DFT results

H at an interstitial site near the interface between (1-100)-oriented 4H-SiC and its SiO₂ overlayer, d = 1.8 Å from interface 1 into a-SiO₂, bonding: 1 O (q = +1), 1 O (q = -1) | hybrid DFT (HSE06) (remark: one site in one model; shallow levels aren't counted; the H stays a proton, with its electrons on the stack's own atoms) | equilibrium charge state for EF = E_VBM of 4H-SiC: 1 e | equilibrium defect charge with EF aligned to the bottom of the conduction band of 4H-SiC: -1 e